Simulation summary

With r2SCAN+D3(BJ)-ATM, we obtain for O₆Sc₂Sr₃ (space group I4/mmm) an ε∞ (isotropic average) of 3.735, a n_avg (long-wavelength limit, mean over directions) of 1.933 and an extraordinary minus ordinary refractive index of -0.009.
With GGA-PBEsol, we obtain for Cd₂Pb₂S₃Se (space group R3̄m) (remark: doubtful) an ε∞ (isotropic average) of 14.91 and a n_avg (long-wavelength limit, mean over directions) of 3.862.
With LDA+U, we obtain for MgS₂Zn (space group I4̄2d) an ε∞ (isotropic average) of 4.980, a n_avg (long-wavelength limit, mean over directions) of 2.232 and an extraordinary minus ordinary refractive index of 0.015.
Calculations on HgMg₂S₆Zn₃ (space group P3m1) with GGA-PBEsol (remark: doubtful) yield an ε∞ (isotropic average) of 5.918, a mean κ_lat (T = 300 K) of 3.832 W m⁻¹ K⁻¹, a lattice thermal conductivity perpendicular to the c axis at 300 K of 5.288 W m⁻¹ K⁻¹, a κph ∥ c at 300 K of 0.920 W m⁻¹ K⁻¹, an average κL at 300 K (isotopically pure) of 3.978 W m⁻¹ K⁻¹ and a n_avg (long-wavelength limit, mean over directions) of 2.433.
Calculations on AsAuO₂ (space group P2₁/m) with EV93 yield an ε∞ (isotropic average) of 7.295 and a n_avg (long-wavelength limit, mean over directions) of 2.701.
With r2SCAN+D3(BJ)-ATM, we obtain for K2Li2SnTe4 (space group Fmm2) an ε∞ (isotropic average) of 5.713 and a n_avg (long-wavelength limit, mean over directions) of 2.390.
Calculations on AlCl₈Cu₂Sc (space group C2) with r2SCAN+D3(BJ) yield an ε∞ (isotropic average) of 3.295 and a n_avg (long-wavelength limit, mean over directions) of 1.815.
Calculations on Ca₃F₃P (space group P2₁/m) with GAM (remark: doubtful) yield an ε∞ (isotropic average) of 3.890 and a n_avg (long-wavelength limit, mean over directions) of 1.972.
With GGA-PBEsol, we obtain for As₃Ga₇P₄ (space group R3m) (remark: doubtful) an ε∞ (isotropic average) of 11.83 and a n_avg (long-wavelength limit, mean over directions) of 3.439.
Calculations on As₂Ba₂O₇ (space group Imma) with r2SCAN+D3(BJ) (remark: doubtful) yield an ε∞ (isotropic average) of 4.645 and a n_avg (long-wavelength limit, mean over directions) of 2.155.
Calculations on zinc-blende SZn with GGA-PBEsol yield an ε∞ (isotropic average) of 6.063, a n_avg (long-wavelength limit, mean over directions) of 2.462 and an extraordinary minus ordinary refractive index of 0.000. In the lab, it shows an electronic permittivity of 5.35 (zincblende) and a refractive index of 2.37 (zincblende, average index). In the lab, SZn (wurtzite, P63mc) shows a size of the birefringence of 0.02.
Calculations on Cs₂Li₂MgS₄Zn (space group C222) with GGA-PBEsol yield an ε∞ (isotropic average) of 4.367 and a n_avg (long-wavelength limit, mean over directions) of 2.090.
With r²SCAN, we obtain for Ba₃Lu₄O₉ (space group R32) (-2% biaxial strain parallel to (0001)) an ε∞ (isotropic average) of 4.067, a n_avg (long-wavelength limit, mean over directions) of 2.017 and an extraordinary minus ordinary refractive index of 0.061.
Calculations on At₂Br₃Cl₃Fr₃I (space group Cm) with r²SCAN yield an ε∞ (isotropic average) of 3.415 and a n_avg (long-wavelength limit, mean over directions) of 1.848.
With SG4, we obtain for Li2ZnBrCl3 (space group Cm) an ε∞ (isotropic average) of 2.771 and a n_avg (long-wavelength limit, mean over directions) of 1.665.
Calculations on MgHfSiO5 (space group Cc) (at 8 GPa) with SOGGA yield an ε∞ (isotropic average) of 3.441 and a n_avg (long-wavelength limit, mean over directions) of 1.855.
With r²SCAN, we obtain for F₆K₂PbSn (space group Pm) an ε∞ (isotropic average) of 2.506 and a n_avg (long-wavelength limit, mean over directions) of 1.583.
With r2SCAN+D3(BJ), we obtain for GeO₄Sr₂ (space group Ama2) (-1% biaxial strain parallel to (010)) an ε∞ (isotropic average) of 3.174 and a n_avg (long-wavelength limit, mean over directions) of 1.782.
With GGA-PBEsol, we obtain for Br₃GaK (space group C2/m) an ε∞ (isotropic average) of 3.156 and a n_avg (long-wavelength limit, mean over directions) of 1.777.
Calculations on AgBC₄N₄ (space group P4̄3m) with r2SCAN+D3(BJ) yield an ε∞ (isotropic average) of 2.463, a n_avg (long-wavelength limit, mean over directions) of 1.569 and an extraordinary minus ordinary refractive index of 0.000.
With r²SCAN, we obtain for Pd₂Rb₄S₃Se (space group Cm) an ε∞ (isotropic average) of 5.238 and a n_avg (long-wavelength limit, mean over directions) of 2.289.
With r²SCAN, we obtain for GeS₄Tl₂Zn (space group I4̄2m) (remark: doubtful) an ε∞ (isotropic average) of 7.044 and a n_avg (long-wavelength limit, mean over directions) of 2.654.
Calculations on OSZn₂ (space group Pm) with GGA-PBEsol (remark: doubtful) yield an ε∞ (isotropic average) of 5.931 and a n_avg (long-wavelength limit, mean over directions) of 2.435.
Calculations on AgInS₅Zn₃ (space group P1) (at 1 gigapascals) with GGA-PBEsol (remark: doubtful) yield an ε∞ (isotropic average) of 6.720 and a n_avg (long-wavelength limit, mean over directions) of 2.592. Measurements on AgInS5Zn3 (phase not stated) at ambient pressure find a refractive index of 2.46 (at 532 nm, in the basal plane, 298 K).